- Ta₄CrMn (Amm2, No. 38): DFT (r2SCAN) density 14.68 g/cm³, mean distance to the nearest neighbour 2.648 Å, lattice constant a 3.126 Å, lattice constant b 4.515 Å, lattice constant c 13.31 Å, mean distance from Cr to its 8 nearest neighbours 2.711 Å
- Hf₂SeTe₃ (P-3m1, No. 164): rev-vdW-DF2 energy of formation -0.96 eV/atom
- Ir3RhAl4 (I4/mmm), Ge substituting for Al, 1 in 16: SG4 (remark: doubtful: it includes the strain energy of another functional's geometry) substitution energy 2.02 eV
- Ti₂NbRu₃ (P4/mmm, No. 123), palladium-for-ruthenium substitution (site 3 of 4), dopant: Pd, 16.7%: DFT (LDA) density of states within about 0.4 eV of the Fermi level 0.859 states/eV per atom
- (100)-oriented GaAl₂PAs₂ surface (Immm, No. 71), film thickness 5.4 Å: hybrid DFT (HSE06) theoretical band gap 0.00 eV
- KInS (Cmcm, No. 63): DFT (PBEsol) (remark: without LO-TO splitting) top optical phonon 264 cm-1
- MgLa₂SiO₆ (I4/m, No. 87): MACE-MPA-0 (machine-learned potential) energy of formation -3.30 eV/atom
- SnGeSi₁₂ (R3m, No. 160), neutral antisite silicon on the tin sublattice, periodic cell with 56 atoms: r²SCAN0 theoretical widest gap near the Fermi level 1.416 eV, theoretical gap between filled and empty levels 1.416 eV
- SrHf₇C₈ (Fmmm, No. 69), closely spaced dopants: DFT (PBEsol) density of states within about 0.4 eV of the Fermi level 0.294 states/eV per atom
- (100)-oriented Ag₂AlBO₄ surface (I-4, No. 82), film thickness 12.0 Å: DFT (r2SCAN) mean distance to the nearest neighbour 1.706 Å, distance between the film's outermost nuclei 11.86 Å, shortest distance between two atoms 1.428 Å
- Sn4GeSe10 (C2/m): HSE06+D3 lattice constant a 14.29 Å, lattice constant b 3.769 Å, lattice constant c 14.47 Å, density 5.700 g/cm³, mean distance to the nearest neighbour 2.645 Å, β of the conventional cell 91.58 °
- Ti2VSi6 (C222), (001) surface, 6.5 Å film: hybrid DFT (HSE06) theoretical band gap 0.00 eV
- fergusonite yttrium orthovanadate, niobium-for-yttrium substitution, 1-in-4 replacement: DFT (PBEsol) (remark: doubtful: it relaxed to a cell whose proportions differ from the given one's by over 8%) substitution energy 4.36 eV
- Ag₃TeSe₃Br (R3m, No. 160), phosphorus-for-selenium substitution, 1-in-12 replacement: rev-vdW-DF2 net spin moment of the cell 0.994 μB, largest spin moment on one atom 0.202 μB
- (001)-oriented Mg₃Pd₃Ga₂ surface (Cmcm, No. 63), film thickness 13.1 Å: hybrid DFT (HSE06) work function 4.31 eV
- (001)-oriented CsO₄Br surface (I4₁/amd, No. 141), film thickness 11.1 Å: DFT (PBEsol) electron affinity 3.86 eV
- Li₂ReBr₆ (P-31m, No. 162), two-dimensional structure, 2L: vdW-DF2 (remark: not the ground state) ionization energy 6.73 eV
- HfNiGe (Pnma, No. 62): DFT (r2SCAN) energy of formation -0.76 eV/atom
- AsP (C2/m), sheet, 2 layers: vdW-DF ionization energy 5.18 eV
- (110)-oriented CuAu₂Te₄ surface (C2/m, No. 12), film thickness 7.9 Å: DFT (PBEsol) density of states within about 0.2 eV of the Fermi level 0.388 states/eV per atom
- Na2AgAuTe2 (P-6m2): DFT (r2SCAN) energy of formation -0.62 eV/atom
- (11-20)-oriented Ba₂TlPCl₂ surface (P-6m2, No. 187), film thickness 4.4 Å: WC electron affinity 2.52 eV
- BaMg₂PtSi (I4mm, No. 107), neutral magnesium-site vacancy, periodic cell with 25 atoms: DFT (PBEsol) (remark: doubtful: the average over energy may be far from the value at the Fermi level itself, and can even change the other way) density of states within about 0.4 eV of the Fermi level 0.534 states/eV per atom
- ThOI2 (R3m): rVV10 energy of formation -2.60 eV/atom; vs experiment: ThOI2 (phase not stated): formation enthalpy -990.35 kJ/mol, or -2.5661 eV/atom (298 K)